At the r2SCAN level, an O vacancy holding one H in amorphous In-Sn oxide (In:Sn = 5:1) (charge -1, with H bonded to In at 1.87 Å, In at 1.89 Å, and 2.50 Å from the nearest O) (remark: a learned potential made the glass; this method's wavenumbers just missed their lab check) shows a largest harmonic wavenumber of the hydrogen vibrations of 1392 cm-1 and a Bader net charge on hydrogen of -0.40 e.
According to r2SCAN, H interstitial in amorphous Sn-Zn-O (Sn:Zn = 2:1) (charge: -1, H–Sn bond: 1.76 Å, nearest O to H: 2.49 Å) (remark: a learned potential made the glass; this method's wavenumbers just missed their lab check) has a largest harmonic wavenumber of the hydrogen vibrations of 1697 cm-1 and a Bader net charge on hydrogen of -0.40 e.
At the r2SCAN level, hydrogen interstitial (H_i) in a-In-Sn-Zn-O with In:Sn:Zn = 4:1:1 (q = -1, H–In = 2.02 and 2.06 Å, nearest O at 2.63 Å from H) (remark: a learned potential made the glass; this method's wavenumbers just missed their lab check) shows a largest harmonic wavenumber of the hydrogen vibrations of 1034 cm-1 and a Bader net charge on hydrogen of -0.50 e.
At the r2SCAN level, an O vacancy holding one H in amorphous In-Mg oxide (In:Mg = 5:1) (net charge +1, bond lengths: H-In 1.89/1.99 Å, H-Mg 2.25 Å, closest H-O contact: 2.61 Å) (remark: a learned potential made the glass; this method's wavenumbers just missed their lab check) shows a largest harmonic wavenumber of the hydrogen vibrations of 1461 cm-1 and a Bader net charge on hydrogen of -0.53 e.